First-principles data

* Co21Ga2B6 (No. 225): r²SCAN spin-spiral energy gain over the lowest collinear state 0.0 meV per magnetic atom, canting angle from collinear alignment of the spin spiral's closest spins that rotate relative to each other 0.00 deg, magnitude of the spin-spiral wave vector q 0 ° per nm
* NaFe4In5Mo6O32 (No. 1): r2SCAN+U spin-spiral energy gain over the lowest collinear state 2.5 meV per magnetic atom, magnitude of the spin-spiral wave vector q 201 ° per nm, pitch length of the magnetic spiral 18 Å, canting angle from collinear alignment of the spin spiral's closest spins that rotate relative to each other 81 deg
* In6IrO12 (No. 148): r²SCAN spin-spiral energy gain over the lowest collinear state 0.0 meV per magnetic atom, proportion of the spin-twist energy penalty cancelled by competing interactions 70 %, canting angle from collinear alignment of the spin spiral's closest spins that rotate relative to each other 0.00 deg, magnitude of the spin-spiral wave vector q 0 ° per nm
* FePd7 (I4/mmm): r²SCAN spin-spiral energy gain over the lowest collinear state 0.0 meV per magnetic atom, proportion of the spin-twist energy penalty cancelled by competing interactions 0.00 %, canting angle from collinear alignment of the spin spiral's closest spins that rotate relative to each other 0.00 deg, magnitude of the spin-spiral wave vector q 0 ° per nm
* Ge2TcO6 (No. 162): r²SCAN spin-spiral energy gain over the lowest collinear state 0.2 meV per magnetic atom
* YCo2GaO5 (No. 194): r²SCAN spin-spiral energy gain over the lowest collinear state 1.5 meV per magnetic atom, magnitude of the spin-spiral wave vector q 702 ° per nm, pitch length of the magnetic spiral 5 Å, canting angle from collinear alignment of the spin spiral's closest spins that rotate relative to each other 60 deg
* Ir2CoGa (No. 225): r²SCAN spin-spiral energy gain over the lowest collinear state 0.0 meV per magnetic atom, magnitude of the spin-spiral wave vector q 0 ° per nm, canting angle from collinear alignment of the spin spiral's closest spins that rotate relative to each other 0.00 deg, proportion of the spin-twist energy penalty cancelled by competing interactions 15 %
* Nd2Cu3O6 (No. 12): r2SCAN+U spin-spiral energy gain over the lowest collinear state 2.0 meV per magnetic atom, magnitude of the spin-spiral wave vector q 225 ° per nm, pitch length of the magnetic spiral 16 Å